Within DFT-LDA, C14H8Te2 in P21/c is found to have a calculated energy gap of 1.85 eV.